Calculated properties

compound & symmetry & functional & bulk modulus B_0 [GPa] \\
\hline
rhombohedral MgPb3Se5Sn & R3m & PET-OMAD-S (machine-learned potential) & 51 \\